{"formula": "MgSnTe2", "sg": "P3m1, no. 156", "case": "Mössbauer hyperfine parameters of 119Sn", "xc": "r2SCAN+rVV10", "δ_IS (Sn, rel. to CaSnO3 or SnO2) [mm/s]": 3.64, "Mössbauer quadrupole splitting of tin [mm/s]": 0.21, "electric field gradient V_zz at Sn [×10²¹ V/m²]": -2.59, "Sn quadrupolar asymmetry parameter η_Q": 0.00}
{"formula": "Zr4AlSnN2", "sg": "P-6m2, no. 187", "case": "Mössbauer hyperfine parameters of 119Sn", "xc": "r2SCAN", "δ_IS (Sn, rel. to CaSnO3 or SnO2) [mm/s]": 1.99, "Mössbauer quadrupole splitting of tin [mm/s]": 2.31, "electric field gradient V_zz at Sn [×10²¹ V/m²]": -27.9, "Sn quadrupolar asymmetry parameter η_Q": 0.00}
{"formula": "Mg2InSn2", "sg": "P4/mbm, no. 127", "case": "Mössbauer hyperfine parameters of 119Sn", "xc": "r2SCAN", "δ_IS (Sn, rel. to CaSnO3 or SnO2) [mm/s]": 2.28, "Mössbauer quadrupole splitting of tin [mm/s]": -1.04, "electric field gradient V_zz at Sn [×10²¹ V/m²]": 11.3, "Sn quadrupolar asymmetry parameter η_Q": 0.81}
{"formula": "NiAgSn2", "sg": "P-3m1", "case": "119Sn Mössbauer spectrum", "xc": "r2SCAN", "δ_IS (Sn, rel. to CaSnO3 or SnO2) [mm/s]": 1.98, "Mössbauer quadrupole splitting of tin [mm/s]": -0.77, "electric field gradient V_zz at Sn [×10²¹ V/m²]": 9.33, "Sn quadrupolar asymmetry parameter η_Q": 0.00}
{"formula": "PdCu6Sn", "sg": "P-6m2, no. 187", "case": "Mössbauer hyperfine parameters of 119Sn", "xc": "r2SCAN", "δ_IS (Sn, rel. to CaSnO3 or SnO2) [mm/s]": 1.63, "Mössbauer quadrupole splitting of tin [mm/s]": -0.05}
{"formula": "Sr2Ag4SnGe3", "sg": "P-4m2, no. 115", "case": "Mössbauer hyperfine parameters of 119Sn", "xc": "r2SCAN", "δ_IS (Sn, rel. to CaSnO3 or SnO2) [mm/s]": 2.19, "Mössbauer quadrupole splitting of tin [mm/s]": 1.20, "electric field gradient V_zz at Sn [×10²¹ V/m²]": -14.5, "Sn quadrupolar asymmetry parameter η_Q": 0.00}
{"formula": "Au4Sn2BiSb", "sg": "I4/mmm, no. 139", "case": "Mössbauer hyperfine parameters of 119Sn", "xc": "r2SCAN", "δ_IS (Sn, rel. to CaSnO3 or SnO2) [mm/s]": 2.50, "Mössbauer quadrupole splitting of tin [mm/s]": -0.10, "electric field gradient V_zz at Sn [×10²¹ V/m²]": 1.22, "Sn quadrupolar asymmetry parameter η_Q": 0.00}
{"formula": "YPd4Sn12", "sg": "Im-3", "case": "119Sn Mössbauer spectrum", "xc": "r2SCAN", "δ_IS (Sn, rel. to CaSnO3 or SnO2) [mm/s]": 2.24, "Mössbauer quadrupole splitting of tin [mm/s]": 0.78, "electric field gradient V_zz at Sn [×10²¹ V/m²]": -8.29, "Sn quadrupolar asymmetry parameter η_Q": 0.93}